First-principles data

HSE06 on r2SCAN geometries run on amorphous ternary oxide containing gallium and zinc in a mole ratio of 1 to 1, Zn atom (neighbours O at 1.92, 2.00 and 2.06 Å; H at 1.59 Å; nearest metal Ga at 2.83 Å; 1.59 Å from the defect) at an O vacancy holding two H (charge 0; as two H on metals; the missing O was bonded to 2 Ga and 1 Zn; nearest metals Ga at 1.8 Å, Ga at 1.9 Å, Zn at 2.4 Å, Zn at 2.6 Å and Ga at 3.4 Å) (remark: such values missed their lab check; a learned potential made the glass; includes a lasting rearrangement of the glass) finished: ⁶⁷Zn C_Q = 22.6 MHz, η_Q = 0.17
LAK on r2SCAN geometries run on amorphous ternary oxide containing indium and zinc in a mole ratio of 1 to 5, Zn atom (bonded to 4 O; 3.84 Å from the defect) at an O vacancy (charge 0; the missing O was bonded to 2 In and 2 Zn; nearest metals In at 1.7 Å, Zn at 1.9 Å, Zn at 2.1 Å, In at 2.9 Å and Zn at 3.2 Å) (remark: such values missed their lab check; a learned potential made the glass; it may ionize in a larger cell) finished: ⁶⁷Zn C_Q = 15.3 MHz
HSE06 on r2SCAN geometries run on amorphous indium gallium zinc oxide with an atomic ratio of In:Ga:Zn = 5:1:6, Zn atom (bonded to 4 O at 1.86 to 1.98 Å), pristine structure from quench run 5 (remark: such values missed their lab check; a learned potential made the glass) finished: ⁶⁷Zn C_Q = -14.1 MHz
LAK on r2SCAN geometries run on amorphous ternary oxide containing indium and zinc in a mole ratio of 1 to 2, Zn atom (neighbours O at 1.96, 1.98, 2.12 and 2.23 Å; H at 1.81 Å; nearest metal Zn at 2.68 Å; 1.81 Å from the defect) at an O vacancy with one H 4.2 Å away (charge -1; as H on metal; the missing O was bonded to 2 In and 2 Zn; the metals nearest to the vacant site are In at 1.6 Å, Zn at 2.0 Å, Zn at 2.5 Å, In at 3.1 Å and Zn at 3.3 Å) (remark: such values missed their lab check; a learned potential made the glass; it may ionize in a larger cell; metals trap two of the electrons, and in HSE06 such forms are almost never as stable as charge +1) finished: ⁶⁷Zn C_Q = -17.9 MHz, η_Q = 0.43
LAK on r2SCAN geometries run on amorphous form of InGaZnO4, Zn atom (bonded to 4 O; 3.92 Å from the defect) at an O vacancy holding one H (charge -1; as H on metal; the missing O was bonded to 3 In and 1 Zn; nearest metals In at 1.7 Å, Zn at 1.7 Å, In at 2.1 Å, In at 2.5 Å and Ga at 3.6 Å) (remark: such values missed their lab check; a learned potential made the glass; it may ionize in a larger cell; metals trap two of the electrons, and in HSE06 such forms are almost never as stable as charge +1) finished: ⁶⁷Zn C_Q = 19.7 MHz
HSE06 on r2SCAN geometries run on amorphous indium gallium zinc oxide with an atomic ratio of In:Ga:Zn = 1:1:2, Zn atom (bonded to 3 O; to 4 O without the defect; 2.51 Å from the defect) at an O vacancy holding one H (charge -1; as H on metal; the missing O was bonded to 1 In and 3 Zn; nearest metals Zn at 1.7 Å, In at 1.8 Å, Zn at 2.2 Å, Zn at 2.5 Å and Zn at 3.5 Å) (remark: such values missed their lab check; a learned potential made the glass; it may ionize in a larger cell; metals trap two of the electrons, and in HSE06 such forms are almost never as stable as charge +1) finished: ⁶⁷Zn C_Q = 47.9 MHz
r²SCAN run on amorphous ternary oxide containing indium and zinc in a mole ratio of 1 to 3, Zn atom (bonded to 3 O; to 4 O without the defect; 3.00 Å from the defect) at an O vacancy holding two H (charge +2; as one H on metal and a hydroxyl; the missing O was bonded to 1 In and 3 Zn; nearest metals In at 1.9 Å, Zn at 2.2 Å, Zn at 2.2 Å, Zn at 2.3 Å and In at 3.3 Å) (remark: such values missed their lab check; a learned potential made the glass) finished: ⁶⁷Zn C_Q = 42.2 MHz, η_Q = 0.64
r²SCAN run on amorphous In-Zn oxide (In:Zn = 5:1), Zn atom (bonded to 4 O at 1.91 to 2.05 Å), defect-free, quenched sample 6 (remark: such values missed their lab check; a learned potential made the glass) finished: ⁶⁷Zn C_Q = 23.7 MHz, η_Q = 0.82
HSE06 on r2SCAN geometries run on amorphous indium gallium zinc oxide with an atomic ratio of In:Ga:Zn = 2:1:3, Zn atom (bonded to 4 O; 3.40 Å from the defect) at an O vacancy holding one H (charge -1; as H on metal; the missing O was bonded to 3 In; nearest metals In at 2.1 Å, In at 2.6 Å, In at 2.6 Å, Ga at 2.6 Å and Ga at 3.1 Å) (remark: such values missed their lab check; a learned potential made the glass; the structure isn't a minimum in HSE06; it may ionize in a larger cell; metals trap two of the electrons, and in HSE06 such forms are almost never as stable as charge +1) finished: ⁶⁷Zn C_Q = -27.4 MHz
r²SCAN run on amorphous ternary oxide containing gallium and zinc in a mole ratio of 1 to 5, Zn atom (bonded to 4 O at 1.90 to 2.06 Å), pristine structure from quench run 7 (remark: such values missed their lab check; a learned potential made the glass) finished: ⁶⁷Zn C_Q = -12.2 MHz, η_Q = 0.70
r²SCAN run on amorphous indium gallium zinc oxide with an atomic ratio of In:Ga:Zn = 1:3:6, Zn atom (bonded to 4 O at 1.89 to 2.01 Å), pristine structure from quench run 7 (remark: such values missed their lab check; a learned potential made the glass) finished: ⁶⁷Zn C_Q = 18.4 MHz, η_Q = 0.30
LAK on r2SCAN geometries run on amorphous In-Ga-Zn oxide (In:Ga:Zn = 1:1:4), Zn atom (bonded to 3 O; to 4 O without the defect; 1.79 Å from the defect) at an O vacancy holding one H (charge -1; as H on metal; the missing O was bonded to 1 In and 2 Zn; nearest metals Zn at 1.6 Å, Zn at 1.8 Å, In at 1.8 Å, In at 2.8 Å and Zn at 2.8 Å) (remark: such values missed their lab check; a learned potential made the glass; metals trap two of the electrons, and in HSE06 such forms are almost never as stable as charge +1) finished: ⁶⁷Zn C_Q = 15.9 MHz
HSE06 on r2SCAN geometries run on amorphous ternary oxide containing gallium and zinc in a mole ratio of 2 to 1, Zn atom (bonded to 4 O; 3.56 Å from the defect) at an O vacancy (charge 0; the missing O was bonded to 2 Ga and 1 Zn; nearest metals Ga at 1.2 Å, Ga at 1.5 Å, Zn at 2.7 Å, Ga at 3.5 Å and Zn at 3.6 Å) (remark: such values missed their lab check; a learned potential made the glass; includes a lasting rearrangement of the glass; the sign means little, as η is near 1) finished: ⁶⁷Zn C_Q = 10.8 MHz
LAK on r2SCAN geometries run on amorphous ternary oxide containing indium and zinc in a mole ratio of 2 to 1, Zn atom (bonded to 4 O and 1 H; to 4 O without the defect; 2.03 Å from the defect) at interstitial H (charge -1; as H on metal; nearest metals Zn at 2.0 Å, In at 2.0 Å, Zn at 2.0 Å, Zn at 2.3 Å and Zn at 3.1 Å) (remark: such values missed their lab check; a learned potential made the glass; it may ionize in a larger cell; usually not the lowest form at this charge) finished: ⁶⁷Zn C_Q = 27.1 MHz
r²SCAN run on amorphous indium gallium zinc oxide with an atomic ratio of In:Ga:Zn = 1:3:2, Zn atom (bonded to 5 O; 3.84 Å from the defect) at an O vacancy holding one H (charge +1; as H on metal; the missing O was bonded to 2 Ga and 2 Zn; nearest metals Zn at 1.7 Å, Ga at 1.9 Å, Ga at 2.3 Å, Zn at 2.4 Å and Ga at 3.4 Å) (remark: such values missed their lab check; a learned potential made the glass) finished: ⁶⁷Zn C_Q = -9.1 MHz, η_Q = 0.48
HSE06 on r2SCAN geometries run on amorphous ternary oxide containing gallium and zinc in a mole ratio of 1 to 2, Zn atom (bonded to 4 O at 1.91 to 2.09 Å), pristine structure from quench run 5 (remark: such values missed their lab check; a learned potential made the glass) finished: ⁶⁷Zn C_Q = -14.3 MHz
LAK on r2SCAN geometries run on amorphous indium gallium zinc oxide with an atomic ratio of In:Ga:Zn = 2:3:1, Zn atom (bonded to 5 O; to 4 O without the defect; 2.44 Å from the defect) at interstitial H (charge -1; as a hydroxyl; nearest metals Zn at 2.4 Å, Ga at 2.6 Å, In at 2.7 Å, In at 2.8 Å and Ga at 3.0 Å) (remark: such values missed their lab check; a learned potential made the glass; it may ionize in a larger cell; metals trap two of the electrons, and in HSE06 such forms are almost never as stable as charge +1) finished: ⁶⁷Zn C_Q = -27.2 MHz
r²SCAN run on amorphous indium gallium zinc oxide with an atomic ratio of In:Ga:Zn = 3:1:2, Zn atom (neighbours O at 1.91, 1.98 and 2.00 Å; H at 1.67 Å; nearest metal Zn at 2.86 Å; 1.67 Å from the defect) at an O vacancy holding one H (charge -1; as H on metal; the missing O was bonded to 1 In and 2 Zn; nearest metals Zn at 1.8 Å, In at 1.9 Å, Zn at 1.9 Å, In at 3.1 Å and Ga at 3.5 Å) (remark: such values missed their lab check; a learned potential made the glass; it may ionize in a larger cell; metals trap two of the electrons, and in HSE06 such forms are almost never as stable as charge +1) finished: ⁶⁷Zn C_Q = 26.1 MHz, η_Q = 0.58
r²SCAN run on amorphous In-Ga-Zn oxide (In:Ga:Zn = 2:1:1), Zn atom (bonded to 4 O; 3.11 Å from the defect) at an O vacancy with one H 2.6 Å away (charge -1; as H on metal; the missing O was bonded to 2 In and 2 Zn; the metals nearest to the vacant site are Zn at 1.6 Å, In at 1.9 Å, In at 2.1 Å, Zn at 2.5 Å and Zn at 3.5 Å) (remark: such values missed their lab check; a learned potential made the glass; metals trap two of the electrons, and in HSE06 such forms are almost never as stable as charge +1) finished: ⁶⁷Zn C_Q = -18.1 MHz, η_Q = 0.70
HSE06 on r2SCAN geometries run on amorphous indium gallium zinc oxide with an atomic ratio of In:Ga:Zn = 1:4:1, Zn atom (bonded to 4 O; to 5 O without the defect; 2.39 Å from the defect) at an O vacancy (charge +2; the missing O was bonded to 2 Ga and 1 Zn; nearest metals Ga at 2.3 Å, Zn at 2.4 Å, Ga at 2.6 Å, Ga at 3.5 Å and Ga at 3.6 Å) (remark: such values missed their lab check; a learned potential made the glass) finished: ⁶⁷Zn C_Q = 33.2 MHz